Calculations on the Au interstitial in monoclinic hafnium dioxide (P2$_1$/c, No. 14) (charge +1, atom: Hf with 7 O at 2.06 to 2.25 Å and 1 Au at 2.65 Å, 2.7 Å from the defect) with HSE06 ΔSCF on r2SCAN geometries (remark: such values missed their lab check, which had only other elements; the frozen core may make Hf's shifts 10 to 20% too large) yield a binding-energy shift of the Hf 4f photoemission peak from its position in the defect-free material of 0.29 eV.
With r2SCAN+rVV10, we obtain for single-layer Ga$_2$S$_3$ with an α-In$_2$Se$_3$-type structure (at -4% biaxial strain, uniform polarization reversal at fixed lattice, starting with the fourfold metal below and sixfold above, s is the path length over all atoms) (remark: not checked against measurements) an energy relative to the start at s = 0.29 Å of 6.8 meV per 5-atom cell, an energy relative to the start at s = 0.59 Å of 24.4 meV per 5-atom cell, an energy relative to the start at s = 0.9 Å of 48.2 meV per 5-atom cell, an energy relative to the start at s = 1.22 Å of 72.4 meV per 5-atom cell, an energy relative to the start at s = 1.55 Å of 91.0 meV per 5-atom cell and an energy relative to the start at s = 1.85 Å of 106.8 meV per 5-atom cell.